HSE06 hybrid DFT run on MgRuGa (space group Amm2), (100) surface, 14.7 Å film (remark: doubtful: it includes the strain energy of another functional's geometry) finished: surface formation energy = 1.39 J m⁻²
r2SCAN-L run on cubic Al2 Rh1 Ru1 (space group Fm-3m), neutral v_Ru center, periodic cell with 32 atoms (remark: doubtful) finished: density of electronic states g(E) within roughly 0.4 eV on either side of the Fermi level = 0.369 states/eV per atom
HSE06 hybrid DFT run on Ni6In2C (space group Fm-3m), (111) surface, 17.3 Å film finished: vacuum work function = 4.80 eV
HISS run on monoclinic Cr1 Rh2 Te4(110) surface (space group C2/m), 11.3 Å thick (remark: doubtful: this k-mesh is coarse for a metal) finished: vacuum work function = 5.22 eV
r2SCAN meta-GGA run on tetragonal Co1 Fe2 Ni1 Pt2 (space group P4mm) finished: magnetization M = 1.62 Bohr magnetons per atom
HLE17 run on A15 Cr3Si, Co_Cr center, 1/24 substitution finished: density of electronic states g(E) within roughly 0.4 eV on either side of the Fermi level = 0.871 states/eV per atom
HISS run on Hf2VS4Te2, Cl substituting for S (next to 1 Hf and 2 V) in a sheet, 1 in 12 (remark: doubtful) finished: total magnetic moment per cell = 6 μB
r2SCAN+D3(BJ) run on monoclinic H2 Li1 N1 (space group C2/c), two-dimensional structure, 1L finished: electron affinity (EA) = 1.09 eV
GGA-PBEsol run on trigonal Ca6 P5 Sb1 (space group P31m) finished: strong-absorption onset (α = 10 μm⁻¹) = 1.685 eV, power reflection coefficient at 589 nm = 43.08 %, refractive index at 193 nm = 1.558, extinction coefficient k at 193 nm = 1.736
DFT-LDA run on orthorhombic Cd1 Hg2 Te3 (space group Cmc2_1) finished: θD from the mean sound velocity = 136.8 K
PBEsol+SOC run on monoclinic Cs2 Hf1 Te10 Ti1 U2 (space group P2/m) finished: calculated band gap = 0.00 eV
WC run on TaNbCrRu (space group P4mm), (110) surface, 10.9 Å film finished: calculated band gap = 0.00 eV
PET-OMat-S (machine-learned potential) run on Ti2FeCoSb2 (space group R3m) finished: B0 = 125 GPa
DFT-LDA run on hexagonal Ir1 N3 Sr3(0001) surface (space group P6_3/m), 13.1 Å thick finished: ionization potential (IP) = 2.30 eV
rVV10 run on trigonal Mo3 Se3 Te5 V1 (space group P3m1), Cr_Mo center (site 2 of 3), 1/9 substitution finished: a = 3.515 Å, lattice parameter c = 27.38 Å, avg. dopant–NN distance (6 neighbors) = 2.607 Å, volume change per atom = -0.330 %
HSE06+D3(BJ) run on monoclinic ordered In0.875Ga0.125S (space group Cm) (remark: doubtful: it includes the strain energy of another functional's geometry) finished: mixing enthalpy with respect to P63/mmc GaS and P63/mmc InS = 10.44 meV/atom